monoclinic IGZO (P2/m), hydrogen–vacancy complex (H_i–V_Ga), Ga and Zn ordered in rows, charge -1, spin 1/2, about C1 symmetry, nucleus: Zn with 4 O at 1.96 to 2.00 Å, 2.0 Å from the atom with the most spin; DD-PBE0 on HSE06 geometries (remark: this charge is never the stable one); ⁶⁷Zn quadrupolar coupling constant CQ 10.7 MHz; ∫(ρ↑ − ρ↓) dV over the atom's Voronoi cell 0.003 electrons
gas-phase reaction In(iPr-amd) → In + iPr-amd, iPr-amd: N,N'-diisopropylacetamidinato; a collision-limit estimate on ωB97M(2)//PBE0-D3(BJ) (remark: not checked against measurements; spin-orbit coupling is treated only roughly); upper bound on log10(k∞/s⁻¹) at 200 °C -19.3; upper bound on log10(k∞/s⁻¹) at 300 °C -13.0; upper bound on log10(k∞/s⁻¹) at 400 °C -8.6
GaN in the flat-layer P6_3/mmc-type hexagonal structure (planarity imposed), 25% of cation sites occupied by In, cell and ions relaxed to zero stress, single Ga36In12N48 SQS cell; r2SCAN+rVV10; unit-cell volume per cation site 24.04 Å^3; axial ratio 1.409
rearranged form of bare monoclinic HfO2(001), after adsorbing 11.4 HF per nm², removal of one surface atom as HfF4(g), 1.05 nm² cell; rev-vdW-DF2//r2SCAN+rVV10 (remark: not checked against measurements; a rebuilt layer, which a real surface needn't reach; an upper bound); energy cost of removal at the easiest site found, with any ligands abstracted from the surface 3.74 eV
bare (-111)-oriented monoclinic ZrO2 surface, ordered monolayer of the amine C4H11N (R-NH2 → RNH2*, R = butyl); r2SCAN+rVV10 on rev-vdW-DF2 geometries (remark: this kind of calculation missed its lab check); coverage Γ with the lowest energy per adsorbed molecule (2.25 or 4.51) 2.25 molecules/nm²
the gas-phase reaction Si(OCH3)3(CH2CH2CH3) + Si(NH2)4 → Si(NH2)(OCH3)2(CH2CH2CH3) + Si(NH2)3(OCH3), second reactant: a molecular model of an amino group; surface modeled: silicon nitride; ωB97X-D3(BJ); reacting Si-O bond length in reactant 1 1.64 Å; Mayer bond order of the reacting Si-O bond in the first reactant 1.21; Hirshfeld stockholder charge of the first reactant's silicon atom 0.51 e; second reactant's reacting Si–N bond length 1.72 Å; Si–N Mayer bond order in the second reactant (reacting bond) 1.18; silicon partial charge in reactant 2 (Hirshfeld scheme) 0.46 e
the reaction Al(N(CH3)2)(CH3)* → Al(CH3)* + N(CH3)2* on Mo(111); harmonic transition-state theory on rev-vdW-DF2 (remark: this method missed its lab check on barriers); log10 of the forward rate coefficient in s⁻¹ at 200 °C 8.9; log10 of the forward rate coefficient in s⁻¹ at 300 °C 9.7; log10 of the forward rate coefficient in s⁻¹ at 400 °C 10.3; base-10 logarithm of the per-site reverse rate constant in s⁻¹ at 300 °C and unit coverages 9.3
silicon, interstitial nitrogen, charge 0, spin 1/2, about Cs symmetry, nucleus: Si with 4 Si at 2.37 to 2.46 Å, 3.29 Å from the atom with the most spin; DFT-HSE06; ∫(ρ↑ − ρ↓) dV over the atom's Voronoi cell 0.055 electrons; PAW-sphere s spin population of the atom 0.010 electrons; p-projected spin magnetization within the atom's PAW sphere 0.001 electrons; d contribution to the site's PAW-sphere spin magnetisation 0.007 electrons
gaseous SiO⁺, doublet, cation of: silicon monoxide; ωB97X-D3(BJ); Si partial atomic charge (Hirshfeld) 1.13 e; O partial atomic charge (Hirshfeld) -0.13 e; Hirshfeld ρs(Si) 0.46; Hirshfeld ρs(O) 0.54
initially clean AlN(10-10) with 3.2 nm⁻² of N replaced, each by 3 Cl, simulation cell with a 0.93 nm² cross-section parallel to the surface; r2SCAN+rVV10 (remark: from a provisional projection); average Cl–Al ICOHP of added Cl bonded to 2 Al -4.58 eV; mean BO(Cl–Al) by ICOBI, added Cl bonded to 2 Al 0.51
(Y, P) co-doped rutile TiO2 with 1 Y and 1 P on Ti sites in 8 formula units, lowest-energy configuration found, relaxed to zero stress, space group P1, ideal rutile axes with a ≤ b, single domain at 0 K and constant strain; r2SCAN+rVV10 with PBEsol's Born charges and ε∞ (remark: this method missed its lab check; the cell is polar, so this may be a frozen ferroelectric's response; undoped rutile TiO2 comes out much too soft); mean static dielectric constant ε0 44.8; static dielectric constant ε0 in the a direction 43.6; static dielectric tensor component εbb 50.1; static dielectric constant along c 40.7
amorphous SiOC (9 at.% C, no H, modeled as Si42C10O64), reaction Si-O + H2O → Si-OH + H-O of one molecule with one Si-O bond, mean from a sample of 3 typical bonds; r2SCAN+rVV10 (remark: barely checked against measurements; the glass is a bond-switching model; probably about 0.2 eV too low, to judge by coupled cluster on molecules; at some sites the attacked bond doesn't fully break; at some sites it includes the molecule's move from another atom, where it may react more easily); E_act with respect to the molecule's most favorable state next to the bond 1.56 eV
H-covered Si(001)-2×1, with one Sb atom in the nearest like top site that isn't bonded to the site, reaction H* + H* → H2(g) (recombinative desorption) at neighbouring atoms of two dimers in one row (Si-H and Si-H), no H bonded to Sb, surface unit cell of 2.36 nm²; RPBE//r2SCAN+rVV10 (remark: not checked against measurements); ΔE to the non-interacting products (reaction energy) 2.09 eV; reaction energy with products still adsorbed 2.12 eV; energy required to desorb the gaseous product -0.03 eV
the reaction AlCl2I* → AlClI* + Cl* on Al-terminated Al3Ti(110); harmonic transition-state theory on optB88-vdW//rev-vdW-DF2 (remark: the same calculation in rev-vdW-DF2 missed its lab check on barriers); log10 of the forward rate coefficient in s⁻¹ at 200 °C 10.5; log10 of the forward rate coefficient in s⁻¹ at 300 °C 10.9; log10 of the forward rate coefficient in s⁻¹ at 400 °C 11.2; base-10 logarithm of the per-site reverse rate constant in s⁻¹ at 300 °C and unit coverages 11.9; log10 of the reaction probability per gas-surface collision at 300 °C 0.0
S_Mo in free-standing monolayer 2H-MoS2; rev-vdW-DF2 (remark: not checked against measurements); formation energy when neutral (from α-S and bcc Mo) 6.11 eV; defect formation energy in the neutral charge state, Mo-rich limit 7.45 eV; defect formation energy in the neutral charge state, S-rich limit 3.43 eV
isolated neutral Mn–Ir atom pair, lowest state identified, spin-unrestricted SCF; scalar-relativistic r2SCAN; expectation value of the total spin-squared operator S² at r = 0.3 Å 2.01; expectation value of the total spin-squared operator S² at r = 0.35 Å 2.01; expectation value of the total spin-squared operator S² at r = 0.4 Å 2.01; expectation value of the total spin-squared operator S² at r = 0.45 Å 2.02; expectation value of the total spin-squared operator S² at r = 0.5 Å 2.02; expectation value of the total spin-squared operator S² at r = 0.6 Å 6.01